First-principles data

* SrSiAs$_2$ in I-42d, No. 122: N12-SX calculated smallest direct gap 1.691 eV, hole mass (harmonic mean over directions) 0.289 m_e
* Sn5S6 in C2/m, (110) surface, 11.8 Å film: hybrid DFT (HSE06) (remark: doubtful: the cells may differ in a second way, such as a distortion that only some of them made, so their differences needn't come from the stated change) calculated smallest direct gap 1.616 eV
* Ga$_6$Te$_4$SeS in Cm, No. 8, free-standing 2D crystal, layer number N = 1: HSE12 calculated smallest direct gap 2.599 eV, hole mass (harmonic mean over directions) 0.502 m_e
* Sc3AlN4 in Pmmn: hybrid DFT (HSE06) calculated smallest direct gap 1.361 eV
* antimony tritelluride in P-3m1, No. 164, free-standing 2D crystal, layer number N = 1: rVV10 calculated smallest direct gap 0.859 eV
* ordered In$_{0.5}$Al$_{0.5}$Cl$_3$ in C2, No. 5, free-standing 2D crystal, 3-layer stack: HISS calculated smallest direct gap 6.119 eV
* AuCs$_3$Ge$_4$ in Pmmn, No. 59, (001) facet, 12.2 Å thick layer: DFT-PBEsol calculated smallest direct gap 0.587 eV
* K2CdCl4 in C2/m, (100) surface, 5.7 Å film: DFT-PBEsol calculated smallest direct gap 3.836 eV
* HgCuAgSiS$_4$ in I-4, No. 82, (100) facet, 5.5 Å thick layer: r2SCAN+D3(BJ)-ATM calculated smallest direct gap 1.467 eV
* calcium metagermanate in C2/c, No. 15, (001) facet, 8.0 Å thick layer: hybrid DFT (HSE06) calculated smallest direct gap 3.739 eV
* AgZn2AlSe4 in I-42m, (100) surface, 5.8 Å film: hybrid DFT (HSE06) calculated smallest direct gap 2.284 eV
* Sn$_3$Se$_4$ in C2/m, No. 12, (001) facet, 12.4 Å thick layer: HISS calculated smallest direct gap 0.481 eV